{"compound": "InGaZnO4", "space_group": "P2/m", "system": "hafnium incorporated on the indium sublattice complexed with a zinc vacancy defect, Ga and Zn ordered in rows, charge -1, on the In site with 6 O at 2.17 to 2.23 Å, atom: O with 1 Hf at 1.99 Å and 2 In at 2.10 to 2.11 Å, 2.0 Å from the defect", "method": "DFT (r2SCAN)", "O Bader charge q (ground state) [e]": -1.24, "change in O Bader charge relative to the perfect crystal [e]": 0.04}
{"compound": "5-atom tungsten nucleus on the clean α-MoO3(010) surface", "method": "r²SCAN+rVV10", "remark": "this method missed its lab check; reactions weren't searched for, so a lower one may exist", "ΔE (surface-bond-breaking vs lowest-energy intact configuration) [eV]": -1.29}
{"compound": "rocksalt TiN", "system": "carbon incorporated on the nitrogen sublattice", "method": "DFT (r2SCAN)", "remark": "not checked against measurements", "relaxation volume ΔV_rel [Å3]": 1.3, "strain derivative of the formation energy under tensile biaxial strain in the (001) plane [meV/%]": -36, "formation energy change per unit tensile strain under [100] uniaxial stress [meV/%]": -15}
{"compound": "molecular O2 trapped interstitially in an amorphous In/Ga/Zn oxide, In:Ga:Zn = 5:1:3", "system": "at a site beside a void where it rests at charge 0 as a triplet O2 molecule, with O bonded to Zn at 2.40 Å, In at 2.62 Å, and O bonded to no metal, Fermi level at the conduction band minimum, against O2 gas", "method": "DFT (r2SCAN)", "remark": "a learned potential made the glass; not checked against measurements, and a related check on crystals missed; without dispersion; one site in one model; in a larger cell the conduction band may take its electrons", "formation energy at charge -1 [eV]": 0.79}
{"compound": "the gas-phase reaction SnMe3(NEt2) → SnHMe3 + EtN=CHMe", "method": "ωB97M-V//PBE0-D3(BJ)", "remark": "not checked against measurements", "single-step enthalpy barrier at 298 K [kJ/mol]": 244.7, "single-step Gibbs free energy barrier at 298 K and 1 bar [kJ/mol]": 247, "single-step Gibbs free energy barrier at 500 K and 1 bar [kJ/mol]": 247, "single-step Gibbs free energy barrier at 700 K and 1 bar [kJ/mol]": 247}
{"compound": "TaC", "space_group": "Fm-3m", "system": "Ni migration by the vacancy mechanism, on Ta's site, paired with a vacancy of Ta", "method": "optB86b-vdW on r²SCAN geometries", "remark": "not checked against measurements", "solute–vacancy binding energy (positive = attractive) [eV]": -0.10}
{"compound": "bare Mo(110) surface relative to amorphous SiO2 with 4.1 OH nm⁻²", "system": "initial uptake of Mo(CO)6 after the inhibitor pivalic acid (100 Pa; a layer with a one-molecule gap in each cell wherever it stays), precursor pressure of 10 Pa", "method": "transition-state theory on r²SCAN+rVV10 (no better than guessing on published processes)", "remark": "this method missed its lab check on sticking probabilities; first steps on ideal surfaces, not a film's selectivity; one patch of a glass that a learned potential made; the slab has a lower form; this approach missed its lab check on selectivity; uptake on Mo(110) is rough; uptake on SiO2 may be too high", "log10[uptake rate on Mo(110) / uptake rate on SiO2] at 150 °C": 12.7, "log10[uptake rate on Mo(110) / uptake rate on SiO2] at 250 °C": 11.0}
{"compound": "clean (001)-oriented C54 TiSi2 surface", "system": "surface Ti atom (bonded to H and 7 Si, and to N and Si of the adsorbate; 0.1 Å above the adsorbate-free surface's top heavy atom) beside reacted trisilylamine (split into H8NSi3 (on Si and Ti) and H (on Si and Ti)), surface coverage 0.64 nm⁻²", "method": "PBEsol ΔSCF on r²SCAN+rVV10 geometries", "remark": "its lab check passed, but had no case like this; the thin slab distorts; the surface is metastable, as it has a lower form; other products may be lower", "titanium 2p3/2 core-electron binding energy shift (ΔCEBE) from the same level in the substrate [eV]": 0.60}